Within r²SCAN on r²SCAN+rVV10 geometries, the reaction Ge-Se + HBr → Ge-Br + H-Se of one molecule with one Ge-Se bond in vitreous GeSe₂ (minimum over the sampled bonds of this type) (remark: barely checked against measurements; a learned potential made the glass; probably about 0.2 eV too low, to judge by coupled cluster on molecules) is found to have a reaction barrier measured from the free molecule and the empty glass of 0.47 eV. The reaction La-O + H2 → La-H + H-O of one molecule with one La-O bond in amorphous LaAlO3 (at one 2.22 Å bond picked for a low product, with the attacked La bonded to 6 O, and the leaving O to 3 La at angles of 118° and 127° to the bond) was studied in r²SCAN+rVV10 (remark: barely checked against measurements; a learned potential made the glass; probably about 0.2 eV too low, to judge by coupled cluster on molecules; the search is unsure in glasses with a metal; the attacked bond doesn't fully break), where its reaction barrier measured from the free molecule and the empty glass equals 0.54 eV and its barrier height from the molecule's lowest-energy configuration adjacent to the bond equals 0.48 eV. The reaction Si-O + HBr → Si-Br + H-O of one molecule with one Si-O bond in methyl-terminated OSG (SiCOH) with Me/Si ≈ 0.33 (Si₃₀C₁₀O₅₅H₃₀ cell) (one scissile bond of 1.62 Å selected for a low-lying transition state, with 4 O around the target Si and 2 Si around the leaving O, whose other bond is at 122° to it) was studied in PBE0-D3(BJ) on r²SCAN+rVV10 geometries (remark: barely checked against measurements; the glass is a bond-switching model; probably about 0.2 eV too low, to judge by coupled cluster on molecules; the attacked bond doesn't fully break), where its reaction barrier measured from the free molecule and the empty glass equals 0.63 eV and its barrier height from the molecule's lowest-energy configuration adjacent to the bond equals 1.11 eV. Within rev-vdW-DF2 on r²SCAN+rVV10 geometries, the reaction Al-O + NH3 → Al-NH2 + H-O of one molecule with one Al-O bond in vitreous Al₂SiO₅ (for a single typical 1.8 Å bond, target Al 4-fold coordinated by O, leaving O attached to 1 Si and 2 Al at 92° and 138° to the bond) (remark: barely checked against measurements; a learned potential made the glass; other bonds change too; probably about 0.2 eV too low, to judge by coupled cluster on molecules; the search is unsure in glasses with a metal) is found to have a reaction barrier measured from the free molecule and the empty glass of 2.60 eV and a barrier height from the molecule's lowest-energy configuration adjacent to the bond of 2.64 eV. The reaction As-Se + NH3 → As-NH2 + H-Se of one molecule with one As-Se bond in vitreous As₂Se₃ (minimum over the sampled bonds of this type) was studied in PBE0-D3(BJ) on r²SCAN+rVV10 geometries (remark: barely checked against measurements; a learned potential made the glass; probably about 0.2 eV too low, to judge by coupled cluster on molecules), where its reaction barrier measured from the free molecule and the empty glass equals 0.61 eV. The reaction Zr-O + H2S → Zr-SH + H-O of one molecule with one Zr-O bond in vitreous ZrO₂ (one bond chosen as representative, 2.18 Å long, coordination 7 O at the attacked Zr and 3 Zr at the leaving O, angles to the bond at that O 102° and 103°) was studied in PBE0-D3(BJ) on r²SCAN+rVV10 geometries (remark: barely checked against measurements; a learned potential made the glass; other bonds change too; probably about 0.2 eV too low, to judge by coupled cluster on molecules; the search is unsure in glasses with a metal; the attacked bond doesn't fully break; a higher saddle may lie on the way), where its reaction barrier measured from the free molecule and the empty glass equals 3.79 eV and its barrier height from the molecule's lowest-energy configuration adjacent to the bond equals 0.51 eV. Within HSE06-D3(BJ)//r²SCAN+rVV10, the etch step (*O)3Si(OH) + HF(g) + NH3(g) → (*O)3SiF + H2O(g) + NH3(g) (HF replacing OH, with NH3 as the proton's relay) on α-quartz SiO₂ (10-10) slab, vicinal silanol coverage 7.6 nm⁻² (A_cell = 1.31 nm²) (remark: r2SCAN+rVV10 missed its lab check on barriers; a higher saddle may lie on the way; the saddle covers only a later part of the step) is found to have a saddle-point energy relative to the separated-reactant asymptote of -0.43 eV. The reaction Zn-O + NH3 → Zn-NH2 + H-O of one molecule with one Zn-O bond in vitreous ZnSnO₃ (for cleavage of one typical 2.1 Å bond between the Zn under attack (bound to 6 O) and the departing O (bound to 3 Zn and 1 Sn, at 89°, 107° and 148° to that bond)) was studied in PBE0-D3(BJ) on r²SCAN+rVV10 geometries (remark: barely checked against measurements; a learned potential made the glass; other bonds change too; probably about 0.2 eV too low, to judge by coupled cluster on molecules; the search is unsure in glasses with a metal; the energy may include a settling of the glass), where its reaction barrier measured from the free molecule and the empty glass equals 1.58 eV. The reaction Hf-O + HCl → Hf-Cl + H-O of one molecule with one Hf-O bond in vitreous Hf₂Si₂O₅N₂ (at one 2.02 Å bond picked for a low transition state, with the attacked Hf bonded to 3 O and 2 N, and the leaving O to 1 Si and 1 Hf at an angle of 104° to the bond) was studied in PBE0-D3(BJ) on r²SCAN+rVV10 geometries (remark: barely checked against measurements; a learned potential made the glass; probably about 0.2 eV too low, to judge by coupled cluster on molecules; the search is unsure in glasses with a metal; the attacked bond doesn't fully break), where its reaction barrier measured from the free molecule and the empty glass equals 0.21 eV and its barrier height from the molecule's lowest-energy configuration adjacent to the bond equals 0.08 eV. Within rev-vdW-DF2 on r²SCAN+rVV10 geometries, the reaction Si-O + H2 → Si-H + H-O of one molecule with one Si-O bond in vitreous Zn₂SiO₄ (attack on the Si of one SiO4 unit, at a 1.65 Å bond selected for a low-lying product, leaving O shared by 1 Si and 2 Zn at 91° and 111° to that bond) (remark: barely checked against measurements; a learned potential made the glass; other bonds change too; probably about 0.2 eV too low, to judge by coupled cluster on molecules; the search is unsure in glasses with a metal; reducing the cations instead may be far more favourable) is found to have a reaction barrier measured from the free molecule and the empty glass of 2.11 eV and a barrier height from the molecule's lowest-energy configuration adjacent to the bond of 1.87 eV. The reaction Cr(CO)6 → Cr(CO)5* + CO (neutral ligand's displacement) on hydroxylated monoclinic HfO₂(-111) with 2.3 terminal and 2.3 bridging OH/nm² (in-plane supercell area 1.31 nm²) was studied in ωB97M-V//r²SCAN+rVV10 (remark: not checked against measurements; the barrier may be largely the molecule's release from another site), where its ΔETS with reactants at infinite separation as reference equals 0.53 eV and its reverse activation barrier measured from the adsorbed final state equals 1.15 eV. The reaction Sn-O + H2 → Sn-H + H-O of one molecule with one Sn-O bond in vitreous SnO₂ (at one typical bond) was studied in r²SCAN+rVV10 (remark: barely checked against measurements; a learned potential made the glass; probably about 0.2 eV too low, to judge by coupled cluster on molecules; the search is unsure in glasses with a metal; reducing the cations instead may be far more favourable; many such bonds gave no path; the attacked bond doesn't fully break), where its reaction barrier measured from the free molecule and the empty glass equals 2.10 eV.